Computed values

r2SCAN meta-GGA predicts that an O vacancy with added 2 H near the interface of amorphous La2O3 on amorphous SiO2 (1.6 Å into the amorphous SiO2 from interface 1) (remark: one site in one model; a metastable level in HSE06; the passivant doesn't stay bonded at the defect; its depth differs with its charge; the same calculation in HSE06 missed its lab check) has a transition level above valence band of amorphous La2O3 (+2/+1) of 3.68 eV.